Calculations on Pnma TiSi(001) on F-43m ThNiSn(110) with r²SCAN+rVV10 (remark: this method failed a lab check: work of separation) yield a work of separation of 2.62 J/m².
Calculations on CdSnAs2 (110) covered by K2Se3 (100) with r²SCAN+rVV10 yield a work of separation of 0.629 J/m², a shortest distance across of 2.43 Å and an interface dipole of -0.267 eV.
With r²SCAN+rVV10, we obtain for Ru7B3 (0001) covered by Pt (111) a work of separation of 4.65 J/m², a shortest distance across of 2.55 Å and a contact potential of 1.12 eV.
With r²SCAN+rVV10, we obtain for R-3m AgScO2(0001) on P-1 Nb2Se9(010) a work of separation of 1.19 J/m², a shortest distance across of 1.89 Å and an interface dipole of -1.76 eV.
Calculations on bilayer InBr3 with r²SCAN+rVV10 yield a work of separation of 0.177 J/m², a shear stiffness of 8.90 GPa/nm and a gap between the layers' outermost nuclei of 3.21 Å.
With r²SCAN+rVV10, we obtain for C2/m TaAs2(20-1) on F-43m CdS(110) (remark: this method failed a lab check: work of separation) a work of separation of 0.720 J/m².
Calculations on NbBO4 (100) covered by IrSi (010) with r²SCAN+rVV10 (remark: this method failed a lab check: work of separation) yield a work of separation of 1.73 J/m².
With r²SCAN+rVV10, we obtain for ZnO (0001)B covered by cubic ZrO2 (111), lattice match 3 a work of separation of 2.50 J/m², a shortest distance across of 2.02 Å and an interface dipole of 0.258 eV.
Calculations on Na3OCl (100) covered by Al (100) with r²SCAN+rVV10 (remark: this method failed a lab check: work of separation) yield a work of separation of 1.29 J/m².
With r²SCAN+rVV10, we obtain for PbS (110) covered by Ga7Te10 (01-12) a work of separation of 0.573 J/m², a shortest distance across of 2.25 Å and an interface dipole of 1.10 eV.
Calculations on BiGaO3 (001) covered by BiNbO4 (010) with r²SCAN+rVV10 yield a work of separation of 0.619 J/m², a shortest distance across of 2.59 Å and an interface dipole of -1.90 eV.
With r²SCAN+rVV10, we obtain for ZrN (100) covered by LaSe (100) a work of separation of 0.989 J/m², a shortest distance across of 2.92 Å and a contact potential of 0.131 eV.